Formula & Case & Method & Remark & Solute binding energy relative to a substitutional site in bulk TiN, negative if bound [eV] \\
\hline
Cu substituting for Ti at the Σ13 (510)[001] symmetric tilt grain boundary in rock-salt TiN & Ti substitutional site, 1.0 Å off the boundary plane, 1 solute/0.91 nm² & r²SCAN & not checked against measurements & -0.73 \\